Calculated properties

Compound; Symmetry; Case; Method; Remark; Result
InGaZnO4; P2/m; Rh_Ga, Ga and Zn ordered in rows, charge -1, spin 1/2, about Cs symmetry, nucleus: O with 2 Zn at 1.92 Å, 1 Ga at 1.96 Å and 1 Rh at 2.25 Å, 2.25 Å from the atom with the most spin; PBEsol on HSE06 geometries; -; "a_iso(¹⁷O) -73.7 MHz; anisotropic ¹⁷O hyperfine coupling constant b (A∥ = a + 2b) -17.6 MHz; ¹⁷O CQ -1.11 MHz; atomic spin population (Voronoi partitioning) 0.120 electrons"
indium gallium oxide (amorphous, 1 In per 2 Ga); -; Ga atom (bonded to 5 O at 1.84 to 2.17 Å), undefected host, quenched structure no. 6; LAK on r2SCAN geometries; "such values missed their lab check; a learned potential made the glass"; ⁷¹Ga quadrupole coupling C_Q (eQV_zz/h) -12.2 MHz
reaction C2* → 2 C* on Al/Co-terminated CoAl(110) precovered with 6.6 AlCl per nm²; -; slab cell with a surface area of 0.91 nm²; optB88-vdW//rev-vdW-DF2; not checked against measurements; ΔE of reaction with adsorbates at infinite separation 0.01 eV
In-Ga-Zn oxide (amorphous, 1:3:6 metal atomic ratio); -; "O atom (bonded to 4 Zn; to 5 Zn without the defect; 2.79 Å from the defect) at an O vacancy (charge +2; the missing O was bonded to 1 Ga and 3 Zn; nearest metals Zn at 2.0 Å, Zn at 2.1 Å, Zn at 2.1 Å, Ga at 2.5 Å and Zn at 3.2 Å)"; DFT-r2SCAN; "not checked against measurements; a learned potential made the glass; without the cell's charged background, about 0.2 eV higher per unit of positive charge; with the core hole its sign may differ"; "initial-state O 1s binding energy relative to the average for oxygen in the defect-free film -0.26 eV; initial-state oxygen 1s core-electron binding energy minus that of the same atom without the defect -0.09 eV"
indium gallium oxide (amorphous, 3 In per 1 Ga); -; "Ga atom (bonded to 4 O; 3.87 Å from the defect) at interstitial H (charge -1; as H on metal; nearest metals Ga at 1.7 Å, In at 2.0 Å, Ga at 2.6 Å, In at 3.6 Å and Ga at 3.7 Å)"; HSE06 on r2SCAN geometries; "such values missed their lab check; a learned potential made the glass; usually not the lowest form at this charge"; ⁷¹Ga quadrupole coupling C_Q (eQV_zz/h) 10.7 MHz
inward hopping of N atoms at the stepped (211) facet of Rh; -; initial state: most stable surface site, final state: most stable subsurface site down to 2.15 Å, moving atom: the most weakly adsorbed of 7 N per cell (9.9 nm⁻²), others remain adsorbed; rev-vdW-DF2 + harmonic transition-state theory; "not checked against measurements; metastable, as a structure with two adatoms bonded lies lower; a whole plane shifted sideways, so it may depend on the slab's size"; "log₁₀ rate constant (s⁻¹) at 200 °C 4.4; log₁₀ rate constant (s⁻¹) at 300 °C 5.9; log₁₀ rate constant (s⁻¹) at 400 °C 7.0"
ZrC; Fm-3m; In diffusion by exchange with a vacancy, on the Zr sublattice, in a pair with one Zr vacancy; DFT-r2SCAN; -; "net atomic charge of In from Bader analysis, lowest-energy state 0.66 e; m_In, lowest-energy state 0 μB; relaxation volume in the lowest-energy state -2.3 Å^3; nearest indium-carbon separation in the lowest-energy state 2.39 angstrom"
splitting of Ni(CO)4* into Ni(CO)3* and CO* on the silicon-terminated (111) face of NiSi2 already carrying 7.8 adsorbed chlorine atoms per square nanometer; -; slab cell with a surface area of 1.15 nm²; harmonic transition-state theory on rev-vdW-DF2; "this method missed its lab check on clean surfaces' barriers; no saddle was found on the path; may be too fast, as any rise to the separated fragments isn't counted"; "log10(kf/s⁻¹) at 200 °C 2.6; log10(kf/s⁻¹) at 300 °C 5.1; log10(kf/s⁻¹) at 400 °C 6.8; log10 of the reactive uptake coefficient at 300 °C, excluding site blocking by the layer -8.9"